Calculated properties

* the gas-phase protolysis RhCl2I + HI → RhClI2 + HCl: r²SCAN-D4//ωB97X-D3(BJ) (remark: the same calculation in ωB97M-V missed its lab check on transition metals' reaction enthalpies; a ground state's spin is unsure) heat of reaction ΔH at 298 K -18.6 kJ/mol